MgZnO2 (Pmc21) with Cl on 3.12% of the O sites (1.3×10²¹ cm⁻³), ordered alloy, periodic array of neutral dopants, site beside 2 Mg and 2 Zn, at the undoped r2SCAN lattice, site symmetry m, no spin-orbit coupling | r2SCAN meta-GGA (remark: not checked against measurements) | calculated bandgap of the undoped material 2.658 eV
GaP (F-43m) with S on 3.12% of the P sites (7.7×10²⁰ cm⁻³), periodic array of neutral dopants, at the undoped r2SCAN lattice, no spin-orbit coupling | r2SCAN meta-GGA (remark: not checked against measurements) | calculated bandgap of the undoped material 1.850 eV
rutile GeO2 (P42/mnm) with Ce on 6.25% of the Ge sites (2.2×10²¹ cm⁻³), periodic array of neutral dopants, at the undoped r2SCAN lattice, site symmetry mmm, no spin-orbit coupling | HSE06 on r²SCAN geometries (remark: not checked against measurements) | calculated bandgap of the undoped material 3.719 eV
InAs (F-43m) at a substitutional Ca doping level of 5.6×10²⁰ cm⁻³ (In-site dopant fraction x = 3.12%), regular array of uncharged dopant atoms, r2SCAN+rVV10-optimized cell of the undoped host, spin-orbit effects omitted | TASK on r²SCAN geometries (remark: not checked against measurements) | calculated bandgap of the undoped material 0.654 eV
heavily doped Si (Fd-3m) with Mg substituting for 1.56% of the host atoms (7.7×10²⁰ cm⁻³), periodically repeated neutral dopants, lattice constants fixed at the undoped r2SCAN values, no SOC | r2SCAN meta-GGA (remark: not checked against measurements) | calculated bandgap of the undoped material 0.779 eV
heavily doped Si (Fd-3m) with S substituting for 0.781% of the host atoms (3.9×10²⁰ cm⁻³), periodically repeated neutral dopants, lattice constants fixed at the undoped r2SCAN values, no SOC | HSE06 on r²SCAN geometries (remark: not checked against measurements) | calculated bandgap of the undoped material 1.143 eV
AlAs (F-43m) with Si on 1.56% of the Al sites (3.4×10²⁰ cm⁻³), periodic array of neutral dopants, at the undoped r2SCAN lattice, no spin-orbit coupling | TASK on r²SCAN geometries (remark: not checked against measurements) | calculated bandgap of the undoped material 2.451 eV
2H-stacked WSe2 (P63/mmc) in which phosphorus substitutes for 2.08% of the selenium atoms (impurity density 6.7×10²⁰ cm⁻³), layered crystal in bulk form, neutral dopant superlattice, r2SCAN+rVV10 cell parameters of the undoped host, SOC excluded | r²SCAN on r²SCAN+rVV10 geometries (remark: not checked against measurements) | calculated bandgap of the undoped material 1.136 eV